First-principles data

| Crystal | Symmetry | System | Method | Remark | Electron band mass [m_0] | observed |
|---|---|---|---|---|---|---|
| Al3P2As | P3m1 | - | r2SCAN | - | 0.33 | - |
| Mg2SSe | P3m1 | at 6 GPa | BLYP | - | 0.24 | - |
| HfZr3O8 | Pmmm | on the lattice of HfTi3O8 | PBE | doubtful | 0.70 | - |
| HfTi3O8 | Cm | -1% biaxial strain in the (100) plane | PBE | doubtful | 2.26 | - |
| HfSnS4 | P3m1 | - | LDA+SOC | - | 0.56 | - |
| protoenstatite (MgSiO3) | - | -4.5% biaxial strain in the (010) plane | LDA | - | 0.45 | - |
| Mg3Zn2O5 | C2/m | +0.8% biaxial strain in the (001) plane | PBE+D4 | - | 0.27 | - |
| SnGeSi2O8 | C2 | -0.8% uniaxial strain along [100] | PBEsol | - | 0.60 | - |
| W3MoS3Se5 | P3m1 | - | vdW-DF-cx | - | 0.61 | - |
| BaCaSn2O6 | P4/mmm | - | r2SCAN | - | 0.25 | - |
| GaAl2Sb3 | I-4m2 | +1% uniaxial strain along [001] | PBEsol | - | 0.07 | - |
| Ge2N2O | Cmc21 | +2.4% uniaxial strain along [001] | PBE | - | 0.31 | - |
| 8H-SiC | P63mc | -4.5% uniaxial strain along [0001] | PBEsol | doubtful: the result may have an error that comes from the set-up or the analysis | 0.39 | unstrained SiC (α, wurtzite, P63mc): electron mass = 0.6 m_e |
| Mg2PBr | P-6m2 | - | PBE | - | 0.31 | - |
| Ba2SrTi3O9 | Pmm2 | +1.5% shear strain between [100] and [001] | PBE | doubtful: the cells may differ in a second way, such as a distortion that only some of them made, so their differences needn't come from the stated change | 0.74 | - |
| Sr2HfTiO6 | Amm2 | +1.5% biaxial strain in the (001) plane, other dimensions held | PBE | - | 2.93 | - |
| ZrNb2Si3O12 | P1 | - | PBEsol | doubtful | 4.46 | - |
| Mg2CdGe3O6 | Cm | - | PBEsol | - | 0.50 | - |
| BaCaHfZrO6 | I-4 | +0.5% biaxial strain in the (100) plane | PBEsol | - | 1.24 | - |
| CdPO3 | R3 | +2.4% uniaxial strain along [0001] | LDA | doubtful | 0.96 | - |
| GeSiO4 | P21 | +1.6% uniaxial strain along [001] | PBEsol | - | 0.57 | - |
| SnSi7C8 | Pm | +6.75% shear strain between [010] and [001] | GFN1-xTB (tight binding) | - | 0.58 | - |
| Mg3F2Br4 | I4/mmm | +1.2% biaxial strain in the (001) plane | GLLB-SC | - | 0.44 | - |
| Na3RbF4 | Imma | Imma order with 50% unlike pairs | PBE | - | 0.56 | - |
| BiSbS3 | - | sheet | TPSS | - | 0.21 | - |
| CsRbTiBr3I3 | C2 | - | PBE | doubtful | 1.70 | - |
| Ta2O5 | Cmmm | - | PBE | doubtful | 0.41 | - |
| SnSe | - | sheet, +1% biaxial strain in its plane | PBE | doubtful | 0.13 | - |
| TeI | - | sheet | PBE+D3 | - | 0.21 | - |
| HfTiSi2O8 | I-4m2 | +2.4% biaxial strain in the (001) plane, other dimensions held | PBE | doubtful | 3.84 | - |
| SnCdHgSe3 | P3m1 | - | r2SCAN+SOC | - | 0.16 | - |
| Sn2SSe | Pmn21 | +3% biaxial strain in the (010) plane | rev-vdW-DF2 | - | 0.24 | - |